Compound	Case	Functional	Remark	Formation energy (charge 0) [eV]	Formation energy (charge -1) [eV]
N_O in amorphous In-Ga-Zn-O (In:Ga:Zn = 10:1:1)	O site whose first shell was In at 2.09, 2.15, 2.26 and 2.42 Å, electron chemical potential at the CBM, atomic chemical potentials set by ½N₂ and ½O₂	HSE06 (relaxed in HSE06)	a learned potential made the glass; not checked against measurements, and a related check on crystals missed; one site in one model	4.65	3.96